Q: What does DD-PBE0 on HSE06 geometries give for a substitutional Au impurity at the Si site in beta-Si3N4 in P6_3/m (charge -2, spin 1/2, about C1 symmetry, nucleus: Au with 4 N at 2.04 to 2.16 Å, part of the defect and with the most spin) (remark: transition-metal guests' couplings missed their lab check; the orbital term is left out, and may be large)?
A: The A_iso(¹⁹⁷Au) is -56.3 MHz and the ¹⁹⁷Au anisotropic hyperfine coupling b (A∥ = a + 2b) is 23.5 MHz.

Task: estimate the DD-PBE0 on HSE06 geometries result for interstitial Au in monoclinic HfO2 in P21/c (charge 0, spin 1/2, about C1 symmetry, nucleus: Au with 3 O at 2.17 to 2.35 Å and 4 Hf at 2.59 to 2.81 Å, part of the defect and with the most spin) (remark: transition-metal guests' couplings missed their lab check; this charge is never the stable one).
Answer: A_iso(¹⁹⁷Au) 1602 MHz and ¹⁹⁷Au anisotropic hyperfine coupling b (A∥ = a + 2b) 4.20 MHz

Task: estimate the PBEsol on HSE06 geometries result for a pair made of a substitutional Au atom and a F interstitial in diamond cubic Si in Fd-3m (charge 0, spin 1, about Cs symmetry, nucleus: Au with 5 Si at 2.41 to 2.96 Å and 1 F at 2.50 Å, part of the defect, 2.41 Å from the atom with the most spin) (remark: transition-metal guests' couplings missed their lab check; the ground state is unsure; the orbital term is left out, and may be large).
Answer: A_iso(¹⁹⁷Au) -26.5 MHz and ¹⁹⁷Au anisotropic hyperfine coupling b (A∥ = a + 2b) -6.31 MHz

Q: What does PBEsol on HSE06 geometries give for an Au interstitial in α-quartz SiO2 (charge +2, spin 1/2, about C2 symmetry, nucleus: Au with 2 O at 2.04 Å, part of the defect and with the most spin) (remark: transition-metal guests' couplings missed their lab check; the orbital term is left out, and may be large)?
A: The A_iso(¹⁹⁷Au) is 389 MHz and the ¹⁹⁷Au anisotropic hyperfine coupling b (A∥ = a + 2b) is 19.3 MHz.